gaseous HfF⁺ (singlet, cation of: hafnium monofluoride) was studied in ωB97X-D3(BJ), where its zero-point energy equals 0.048 eV and its harmonic wavenumber equals 766 cm-1.

Within ωB97X-D3(BJ), gaseous TaCl4(NEt2)⁺ (doublet, cation of: tetrachloro(diethylamido)tantalum) (remark: the ion is at best metastable) is found to have a zero-point energy of 3.936 eV.

gaseous Bi(OtBu)3⁻ (doublet, anion of: tris(tert-butoxo)bismuth) was studied in ωB97X-D3(BJ), where its zero-point energy equals 10.199 eV.

gaseous Co(allyl) (name: (allyl)cobalt) was studied in ωB97X-D3(BJ), where its zero-point energy equals 1.869 eV.